First-principles data

Q: What does DFT (PBEsol) give for the band of the antisymmetric deformation of CH3 bonded to N (4 modes per cell) at the reacting site before the step O-H* + O-SiMe2(NMe2)* → (O)2SiMe2* + HNMe2 (earlier: SiMe2(NMe2)2 binds at O-H and loses NMe2 as HNMe2) on amorphous SiO₂ with 4.1 OH/nm² (1.5 nm² cell) (remark: not checked against measurements; one small patch, and a learned potential made the glass)?
A: The infrared intensity I_⊥ (per cell, field perpendicular to the surface plane) is 7.6 km/mol.

Task: estimate the DFT (PBEsol) result for the band of the rock of NH2 bonded to Si (3 modes per cell) at the reacting site before the step N-H* + SiMe3(NMe2) → N-SiMe3* + HNMe2 on Si(100)-(2×1):H,NH₂ (one of each per dimer, NH₂ at the same end of every dimer in a row) (1.2 nm² cell) (remark: not checked against measurements).
Answer: infrared intensity I_⊥ (per cell, field perpendicular to the surface plane) 0.9 km/mol